First-principles data

Na3In2CrO6 (space group C2/m, #12) | r2SCAN+U | mean Cr spin moment together with the spin it induces in its surroundings 3 μ_B
CoGa2TeO6 (space group C2/c) | r2SCAN+U | mean Co spin moment together with the spin it induces in its surroundings 3 μ_B
NbV4In (space group F-43m, #216) | r2SCAN (remark: With all its spins parallel, the crystal lies 0.22 meV per spin above this order in r2SCAN, which is far less than in the model. So its spins don't follow the model, and none of these values can be relied on) | mean V spin moment together with the spin it induces in its surroundings 0.36 μ_B
CoCuAs (space group P4/nmm, #129) | r2SCAN | mean Co spin moment together with the spin it induces in its surroundings 0.60 μ_B
TlCuPO4 (space group C2/c, #15) | r2SCAN+U | mean Cu spin moment together with the spin it induces in its surroundings 1 μ_B
Cr2VSe4 (space group C2/m, #12) | r2SCAN | mean Cr spin moment together with the spin it induces in its surroundings 2.86 μ_B | mean V spin moment together with the spin it induces in its surroundings 2.59 μ_B
EuBi2 (space group Cmcm) | r2SCAN+U | mean Eu spin moment together with the spin it induces in its surroundings 7.03 μ_B
Ba3Ti2TaO9 (space group P-3m1, #164) | r2SCAN | mean Ti spin moment together with the spin it induces in its surroundings 0.45 μ_B
PbFe2Cl8 (space group C2/m, #12) | r2SCAN+U+rVV10 | mean Fe spin moment together with the spin it induces in its surroundings 5 μ_B
TlOsBr6 (space group C2/c, #15) | r2SCAN+rVV10 | mean Os spin moment together with the spin it induces in its surroundings 3 μ_B
Rb3Cu2Cl7 (space group Ccce, #68) | r2SCAN+U+rVV10 | mean Cu spin moment together with the spin it induces in its surroundings 1 μ_B
delafossite CuFeO2 (space group R-3m) | r2SCAN+U | mean Fe spin moment together with the spin it induces in its surroundings 5 μ_B
CuMnV4O12 (space group C2, #5) | r2SCAN+U | mean Cu spin moment together with the spin it induces in its surroundings 1 μ_B | mean Mn spin moment together with the spin it induces in its surroundings 5 μ_B
CuCd2(PO4)2 (space group P-1, #2) | r2SCAN+U | mean Cu spin moment together with the spin it induces in its surroundings 1 μ_B
Ca2CrWO6 (space group P-1) | r2SCAN+U | mean Cr spin moment together with the spin it induces in its surroundings 3 μ_B | mean W spin moment together with the spin it induces in its surroundings 1 μ_B
Co2HfGe (space group Cmcm) | r2SCAN | mean Co spin moment together with the spin it induces in its surroundings 1.07 μ_B
CrZn5 (space group Cmmm, #65) | r2SCAN | mean Cr spin moment together with the spin it induces in its surroundings 3.35 μ_B
MnGa2S4 (space group Pm, #6) | r2SCAN | mean Mn spin moment together with the spin it induces in its surroundings 4.92 μ_B
Co2CrAl (space group P4/mmm, #123) | r2SCAN | mean Co spin moment together with the spin it induces in its surroundings 0.85 μ_B | mean Cr spin moment together with the spin it induces in its surroundings 1.45 μ_B
NaEuPS4 (space group P21/m, #11) | r2SCAN+U | mean Eu spin moment together with the spin it induces in its surroundings 6.98 μ_B
Tb3FeAlS7 (space group P63, #173) | r2SCAN | mean Fe spin moment together with the spin it induces in its surroundings 3.88 μ_B
Tl2TcBr5Cl (space group I4mm) | r2SCAN+rVV10 | mean Tc spin moment together with the spin it induces in its surroundings 3 μ_B
double perovskite NaHoNiWO6 | r2SCAN+U | mean Ni spin moment together with the spin it induces in its surroundings 2 μ_B
Na3MnRh3S8 (space group R-3m, #166) | r2SCAN | mean Mn spin moment together with the spin it induces in its surroundings 3 μ_B
CrAsSe (space group P213, #198) | r2SCAN | mean Cr spin moment together with the spin it induces in its surroundings 3 μ_B
BaRh(PO4)2 (space group C2/m) | r2SCAN | mean Rh spin moment together with the spin it induces in its surroundings 1 μ_B
Sr2CoScAsO3 (space group P4/nmm, #129) | r2SCAN | mean Co spin moment together with the spin it induces in its surroundings 0.61 μ_B
double perovskite Ca3ReO6 | r2SCAN | mean Re spin moment together with the spin it induces in its surroundings 1 μ_B
Sr2MnAlO6 (space group Fm-3m, #225) | r2SCAN | mean Mn spin moment together with the spin it induces in its surroundings 3.9 μ_B
La4Os6O19 (space group I23, #197) | r2SCAN | mean Os spin moment together with the spin it induces in its surroundings 1.05 μ_B
EuAu2In4 (space group Pnma) | r2SCAN+U | mean Eu spin moment together with the spin it induces in its surroundings 7.1 μ_B
CsGdCdS3 (space group Cmcm, #63) | r2SCAN+rVV10 | mean Gd spin moment together with the spin it induces in its surroundings 7 μ_B